First-principles data

Within DFT-r2SCAN, Ga3 Li1 Ni8 O16 [C2] (remark: the magnetic order is undecided) is found to have a lead of parallel spins over the best other order of 3 meV per magnetic atom.
CdVO3 [P21/c] was studied in r2SCAN+U, where its lead of parallel spins over the best other order equals 13 meV per magnetic atom.
MnO [P63/mmc] was studied in r2SCAN+U, where its lead of parallel spins over the best other order equals -90 meV per magnetic atom.
Co4 In1 Nb1 [F-43m] was studied in DFT-r2SCAN, where its lead of parallel spins over the best other order equals 15 meV per magnetic atom.
cerium monosilicide (CeSi) [I41/amd] was studied in DFT-r2SCAN, where its lead of parallel spins over the best other order equals -17 meV per magnetic atom.
Within DFT-r2SCAN, Na1 O5 V2 [P-1] is found to have a lead of parallel spins over the best other order of -3 meV per magnetic atom.
Within DFT-r2SCAN, Cu2 Na1 O12 Ta4 [Immm] (remark: the magnetic order is undecided) is found to have a lead of parallel spins over the best other order of 1 meV per magnetic atom.